Computed values

According to LAK + Boltzmann transport with a constant relaxation time, Nb<sub>4</sub>CoSi (space group #124) (r2SCAN structure) (remark: the same calculation in r2SCAN missed its lab check on Hall coefficients for a constant mean free path; a component's sign depends on the scattering that is assumed) has a 295 K ordinary Hall coeff. (low field, B along a, − for electrons, + for holes) of 1.92 ×10⁻¹⁰ m³/C, an ordinary Hall coefficient R<sub>0</sub> in the low-field limit (T = 295 K, H ∥ c, negative for electrons) of 2.27 ×10⁻¹⁰ m³/C and a directional mean of the ordinary Hall coefficient for ω<sub>cτ</sub> ≪ 1 at 295 K (R<sub>H</sub> < 0 for electrons) of 2.04 ×10⁻¹⁰ m³/C.

According to scalar-relativistic r2SCAN, an isolated system of one neutral beryllium atom and one neutral zinc atom (lowest electronic state found, the interaction energy over the bare nuclei's repulsion) (remark: not checked against measurements) has a Coulomb screening function at an internuclear distance of 2.4 Å of -0.000147.

According to r2SCAN+rVV10 on rescaled PBEsol geometries, the A step (close-packed, with a square microfacet) on the (111) surface of NiSi2 (fluorite structure, unreconstructed, terrace ending in a whole Si-Ni-Si layer, one layer high, from the vicinal (112) surface with terraces 8.8 Å wide, third lowest-energy edge termination in PBEsol at midway chemical potentials, whose least coordinated atom is Ni with 4 neighbours, with 1 fewer Si atom per period than the crystal and its terraces would have) (remark: this method missed its lab check) has a step-edge formation energy per repeat (Δμ at the centre of the window between the elemental limits) of 1014 meV, a step energy per unit length at chemical potentials midway between the pure-element limits of 266.7 meV/Å, a step energy per repeat unit under Ni-rich conditions (Δμ_Ni = 0 relative to elemental Ni) of 742 meV and a step energy per repeat unit under Si-rich conditions (Δμ_Si = 0 relative to elemental Si) of 1285 meV.

According to DFT-r2SCAN, Ge on Si's site next to interstitial H in diamond cubic Si (space group Fd-3m) (charge +1, nearly C3v symmetry, local vibrational mode: the only one, an asymmetric Si-H-Ge stretch) (remark: the structure may be metastable in r2SCAN) has a mode kinetic energy fraction on the defect H of 0.99 and a vibration angle of the defect's H atom from a ⟨111⟩ direction of 0 deg.

At the r2SCAN-D4/SMD//B3LYP-D4 level, In-O bond breaking by HCl(aq) in In<sub>2</sub>O<sub>3</sub> modeled as an InF<sub>2</sub>(H<sub>2</sub>O)-OIn(OH)<sub>2</sub>(H<sub>2</sub>O) cluster (3 further explicit waters, etchant at 1 mol/L, its parts already together, a path on which the metal first binds the new group) (remark: this method missed its lab check; the change with temperature is unreliable; the metal has fewer neighbors than in many solids, so may react far more easily than its film; the metal may hold too few waters; ωB97M-V's barriers on metals are below measured ones; forms with a further bridge, which can be much lower, were left out) shows a decadic logarithm of the Eyring–Polanyi rate per bond in s⁻¹ at 80 °C with the pre-formed etchant complex at 1 mol dm⁻³ of 5.7.

At the r2SCAN ΔSCF on r2SCAN+rVV10 geometries level, an N atom (in C6H18HfN3; bonded to 2 C and Hf, and to Hf of the surface; one of 2 alike) of the adsorbed product of the step O-H* + HfCp(NMe2)3 → O-Hf(NMe2)3* + CpH on hydroxylated (-111) face of monoclinic-phase HfO<sub>2</sub> bearing 2.3 terminal and 2.3 bridging OH groups per square nanometer (coverage 0.76 per nm²) (remark: not checked against measurements; the product may have lower forms) shows a N 1s binding energy shift vs. N bound to 2 C and Hf in HfCp(NMe2)3 vapor of 0.11 eV, a N 1s core-level shift in the initial-state approximation, referenced to N bonded to 2 C and Hf in gaseous tris(dimethylamido)cyclopentadienylhafnium of 1.08 eV and a final-state term of ΔE<sub>B</sub>(N 1s) relative to N bonded to 2 C and Hf in gaseous Hf(C5H5)(NMe2)3 of -0.97 eV.

At the r2SCAN+rVV10 level, Ti6 cluster adsorbed on clean alpha-Al<sub>2</sub>O<sub>3</sub>(0001) (lowest flat-lying form) (remark: the flat form isn't level) shows a shortest Ti-Ti distance in the cluster of 2.52 Å, a d<sub>min</sub> to surface O of 2.08 Å, a total Bader charge of the cluster of 4.71 e, a Hirshfeld-partitioned net spin moment on the supported cluster of 2.1 μB and a metal–support adhesion energy of the whole cluster, with the free cluster held in its adsorbed shape (positive if bound) of 15.62 eV.

According to RPBE//rev-vdW-DF2, Nb<sub>3</sub>Cl<sub>7</sub> (space group #64) (remark: not checked against measurements) has an E<sub>form</sub> of -1.20 eV per atom.

According to ωB97M-V//PBE0-D3(BJ), the gas-phase reaction TaCl5(NHMe2) → TaCl5 + HNMe2 (remark: not checked against measurements) has an enthalpy of bond dissociation at 298 K of 129.2 kJ mol⁻¹, a Gibbs free energy of reaction at 298 K and 1 bar of 78 kJ mol⁻¹, a Gibbs free energy of reaction at 500 K and 1 bar of 42 kJ mol⁻¹ and a Gibbs free energy of reaction at 700 K and 1 bar of 8 kJ mol⁻¹.

According to HSE06-D3(BJ)//r2SCAN+rVV10, the reaction [C2H3O2]* + MoCl5 → Cl* + [C2H3O2]MoCl4* at a full inhibitor layer of acetic acid (bound by AcOH + OH* → C2H3O2* + H2O; 5.7 per nm²), less one molecule per cell, on wurtzite CoO(0001) with 5.7 bridging OH per nm² (a model of cobalt's native oxide) (1.40 nm² cell) (remark: not checked against measurements; other bonds change too) has a ΔE, separated reactants → adsorbed products of -0.47 eV.

At the scalar-relativistic r2SCAN level, an isolated pair of neutral In and Ir atoms (lowest electronic state found, spin-unrestricted) shows a net number of unpaired electrons at 1.1 Å of 0.00, a net number of unpaired electrons at 1.2 Å of 0.00, a net number of unpaired electrons at 1.3 Å of 0.00, a net number of unpaired electrons at 1.4 Å of 0.00, a net number of unpaired electrons at 1.5 Å of 0.00 and a net number of unpaired electrons at 1.6 Å of 0.00.

According to harmonic transition-state theory on RPBE//rev-vdW-DF2, the surface reaction CH<sub>3</sub>C(CH)C(CH<sub>3</sub>)CHO* + O* ⟶ CH<sub>3</sub>C(C)C(CH<sub>3</sub>)CHO* + OH* on the Ru(10-15) slab has a base-10 logarithm of the per-site forward rate constant in s⁻¹ at 200 °C and unit coverages of 2.2, a base-10 logarithm of the per-site forward rate constant in s⁻¹ at 300 °C and unit coverages of 4.2, a base-10 logarithm of the per-site forward rate constant in s⁻¹ at 400 °C and unit coverages of 5.6 and a log₁₀(k_−1/s⁻¹), reverse step, per site with θ = 1 for each reacting adsorbate, T = 300 °C of -0.5.

According to DFT-r2SCAN, an O atom (bonded to 1 In, 1 Ga and 1 Zn at 1.86 to 2.06 Å) in amorphous InGaZnO<sub>4</sub> quenched at 270 K/ps (defect-free, quenched sample 2) (remark: such values missed their lab check; a learned potential made the glass) has a C_Q(¹⁷O) of 3.82 MHz and a η (EFG) of 0.25.

According to ωB97X-D3(BJ), the transition state of the gas-phase reaction HfCpCl3 + SiH(OSiH3)3 → HfHCpCl2 + SiCl(OSiH3)3 (singlet path; second reactant: a molecular model of a hydride; surface modeled: silica) (remark: another of the model's groups binds in the highest saddle, which may lie too low) has an imaginary frequency ν‡ (absolute value) of 72 cm^-1, a length of the extra hafnium-silicon bond connecting the two reaction partners of 2.85 Å, a Mayer bond order of the extra hafnium–silicon bond connecting the two reactant fragments of 0.23, a length of the extra hafnium-oxygen bond connecting the two reaction partners of 2.29 Å, a Mayer bond order of the extra hafnium–oxygen bond connecting the two reactant fragments of 0.31 and a Hirshfeld charge of the first reactant fragment of 0.05 e.

According to LAK on r2SCAN geometries, a Ga atom (bonded to 5 O; to 4 O without the defect; 2.57 Å from the defect) at interstitial H (charge -1; as a hydroxyl; nearest metals In at 2.5 Å, Zn at 2.6 Å, Ga at 2.6 Å, In at 2.6 Å and In at 3.0 Å) in amorphous In-Ga-Zn oxide (In:Ga:Zn = 2:1:1) (remark: such values missed their lab check; a learned potential made the glass; it may ionize in a larger cell; metals trap two of the electrons, and in HSE06 such forms are almost never as stable as charge +1; includes a lasting rearrangement of the glass) has a ⁷¹Ga QCC (C_Q) of 16.3 MHz.

According to r2SCAN+rVV10, a shorted capacitor of wurtzite AlN (0001) between Rh(110) electrodes (8 cation planes thick, fcc Rh strained to fit the film, abrupt single-domain model, planes counted from the interface that the polarization points away from) (remark: not checked against measurements) has an out-of-plane polar displacement of cations relative to anions in cation layer 7 of 0.57 Å and an out-of-plane polar displacement of cations relative to anions in cation layer 8 of 0.61 Å.

According to a collision-limit estimate on ωB97M(2)//PBE0-D3(BJ), the gas-phase reaction WO(NH2)4 → WO(NH2)3 + NH2 (remark: not checked against measurements) has a common logarithm of an upper bound on the high-pressure-limit rate constant in s⁻¹ at 200 °C of -13.3, a common logarithm of an upper bound on the high-pressure-limit rate constant in s⁻¹ at 300 °C of -7.6 and a common logarithm of an upper bound on the high-pressure-limit rate constant in s⁻¹ at 400 °C of -3.7.

At the DFT-r2SCAN level, a self-supporting film (orientation (001), thickness 0.64 nm) of rhodium silicide (space group #62) (8 atomic layers, both faces Si-terminated and cut 0.93 Å above the next Rh layer, 300 K, current along [100]) (remark: not checked against measurements) shows a ballistic-limit G/W of 2.65 G₀/nm, an area-specific ballistic conductance G<sub>bal</sub>/A of 0.322 ×10¹⁵ S/m², a (G<sub>bal</sub>/A)/(G<sub>bal</sub>/A)_bulk of 2.75 and an electrical conductivity normalized to the bulk value for the same constant relaxation time of 4.37.

At the r2SCAN+rVV10 level, wurtzite-structure GaN ((0001) film at +2% biaxial strain, lowest unconstrained path found for polarization reversal in 48 formula units) (remark: not checked against measurements) shows a polarization reversal barrier of 114.9 meV per formula unit.

According to r2SCAN ΔSCF, a Zn atom (with a share of the trapped electrons; neighbours O at 1.93, 2.05 and 2.25 Å; nearest metal Ga at 2.41 Å; 4.02 Å from the defect) at interstitial H (charge -1; as a hydroxyl; nearest metals Zn at 2.3 Å, Zn at 2.3 Å, Ga at 2.5 Å, Ga at 2.8 Å and In at 3.0 Å) in amorphous 1:1:2 indium-gallium-zinc oxide (remark: not checked against measurements; a learned potential made the glass; metals trap two of the electrons, and in HSE06 such forms are almost never as stable as charge +1; without the cell's charged background, about 0.2 eV higher per unit of positive charge) has a core-electron binding energy shift ΔCEBE of Zn 2p from the Zn mean in the defect-free film of 0.31 eV.

According to RPBE//rev-vdW-DF2, the reaction IrH(PF3)4(g) + 1/16 chd(g) → Ir(s) + 4 PF3(g) + 3/8 CH4(g) (chd: 1,3-cyclohexadiene) (remark: this method missed its lab check, putting depositions too far uphill) has a ΔE<sub>el</sub> for the reaction of 1.27 eV, a reaction free energy ΔG(T = 200 °C, p<sub>i</sub> = 1 bar for each gas) of -1.45 eV, a reaction free energy ΔG(T = 300 °C, p<sub>i</sub> = 1 bar for each gas) of -1.98 eV and a reaction free energy ΔG(T = 400 °C, p<sub>i</sub> = 1 bar for each gas) of -2.49 eV.

At the ωB97M-V/SMD//B3LYP-D4 level, the first intermediate in the aqueous cleavage of the Si-Si bond of Si(OSiH3)3-SiH3 (a cluster model of silicon under its native oxide) by HF (3 further explicit waters, etchant at 1 mol/L, associative path; at this point: adduct) shows a WBI of the Si–Si bond to the leaving group of 0.88, an intrinsic atomic orbital (IAO) charge on the Si center of 1.53 e, a leaving-silicon IAO charge of 0.29 e and a WBI(Si–F, new bond) of 0.45.

According to RPBE, N migration by the interstitial mechanism in Rh (space group Fm-3m) (path: the lowest for long-range travel) (remark: the same calculation in PBEsol missed its lab check) has an activation volume for migration (positive when the barrier increases with pressure) of 3.0 Å3, a rate of change of the diffusion barrier with equibiaxial tensile strain in the (111) plane, lowest value over orientations of -182 meV/%, a strain derivative of the migration barrier for biaxial strain in the (111) plane (tensile positive), maximum over orientations of -28 meV/% and a strain derivative of the migration barrier for uniaxial stress along [100] (tensile strain positive) of -18 meV/%.

According to rev-vdW-DF2, *Mo(NH<sub>2</sub>)F<sub>5</sub> → *Mo(HF)(NH)F<sub>4</sub> on β-Mo<sub>2</sub>N(001) (Mo/N termination) (remark: this method missed its lab check; only an estimate, as no saddle converged; further bonds break past the saddle; the top lies below the separated reactants or products) has an activation energy (E<sub>a</sub>) relative to the adsorbed reactant state of 0.60 eV.

According to r2SCAN + spin-orbit coupling, A15 Nb<sub>3</sub>Te (r2SCAN structure) has a resistivity–mean free path product, constant-λ approximation of 13.0 ×10⁻¹⁶ Ω m².

According to r2SCAN-D4/SMD//B3LYP-D4, the wet-etch step in which aqueous OH⁻ breaks the Si-N bond of the SiCN cluster model Si(CH<sub>3</sub>)(OH)<sub>2</sub>-NHSiH<sub>3</sub> (3 further explicit waters, etchant at 1 mol/L, associative path) (remark: this method missed its lab check) has a ΔG(separated reactants → reactant complex) at 25 °C of 0.3 kJ mol⁻¹, a first transition-state free energy referenced to the reactants at infinite separation (silicon–oxygen bond formation, 25 °C) of 50.8 kJ mol⁻¹, a ΔG(separated reactants → intermediate adduct) at 25 °C of 38.3 kJ mol⁻¹, a ΔG<sub>TS2</sub> (Si-N breaking + H transfer, T = 25 °C, relative to the free reactants) of 57.0 kJ mol⁻¹ and a Gibbs energy ΔG of the post-reactive complex relative to the reactants at infinite separation (25 °C) of -39.4 kJ mol⁻¹.

At the binary-encounter-Bethe (BEB) theory on Hartree-Fock orbitals with an ωB97M-V threshold level, gaseous Hf(tBu)Cl3 (name: (tert-butyl)trichlorohafnium) (remark: not checked against measurements; Hartree-Fock's electronic state may differ from DFT's) shows a peak total electron-impact ionisation cross-section of 22.9 Å² and a position of the maximum in the electron ionisation cross-section of 74 eV.

According to DFT-HSE06, LuPtSi (space group Pnma) (r2SCAN structure, axes b < a < c) has a Sharvin conductance per unit area through the (001) plane of 0.316 ×10¹⁵ S/m², a Sharvin conductance per unit area through the (100) plane of 0.369 ×10¹⁵ S/m², a Sharvin conductance per unit area through the (010) plane of 0.590 ×10¹⁵ S/m², a Sharvin conductance per unit area through the (110) plane of 0.532 ×10¹⁵ S/m², a Sharvin conductance per unit area through the (101) plane of 0.346 ×10¹⁵ S/m² and a Sharvin conductance per unit area through the (011) plane of 0.543 ×10¹⁵ S/m².

According to r2SCAN+rVV10, one NO molecule in P2O5-SiO2 glass with an atomic ratio Si:P of 8:1 (model composition Si<sub>32</sub>P<sub>4</sub>O<sub>74</sub>) (at one cell's lowest site, centred 3.12 Å from the nearest atom of the undisturbed glass, closest contact O to O 3.08 Å, at rest) (remark: the glass is a bond-switching model; the search can miss sites where the gas takes an electron or reacts) has an atoms-in-molecules (AIM) net molecular charge of 0.00 e, an on-molecule spin as a fraction of the free-molecule spin (S/S<sub>free</sub>) of 0.99, an internuclear distance of the molecule's bond of 1.165 Å, a displacement of the most displaced atom of the amorphous host of 0.04 Å and a ΔE<sub>strain</sub> of the amorphous host of 0.00 eV.

According to DD-RSH-CAM + a hydrogenic model with r2SCAN's band mass, Be on Al's site in AlSb (space group F-43m) (remark: spin-orbit coupling matters here, and is left out; this method missed its lab check) has an acceptor ionization energy (0/−) of 0.06 eV and an acceptor level (0/−) below E<sub>c</sub> of 1.74 eV.

At the r2SCAN+rVV10 level, Sn-doped rutile TiO<sub>2</sub> (1 Sn replacing Ti in 8 formula units) ((101) film clamped to the lattice of IrO2, space group P-1) (remark: not checked against measurements; for one orientation of the dopants) shows an elastic strain energy relative to the stress-free state of 18.9 meV per formula unit, a mean in-plane stress (positive for tension) of -5.5 GPa, an in-plane misfit strain from the basal lattice constant (tensile positive) of -2.95 % and an in-plane film strain due to the mismatch in c (positive if tensile) of 5.97 %.

According to RPBE ΔSCF on r2SCAN+rVV10 geometries, a surface Ru atom (bonded to 6 Al and 4 Ru, and to C of the adsorbate; 0.1 Å above the adsorbate-free surface's top heavy atom; one of 2 alike) beside intact adsorbed RuCp2 on clean RuAl(110) surface (coverage 1.00 per nm²) (remark: its lab check passed, but had no case like this; at best metastable, as a reacted form is lower) has a Ru 3d5/2 chemical shift referenced to the substrate's own Ru 3d5/2 line of -0.03 eV.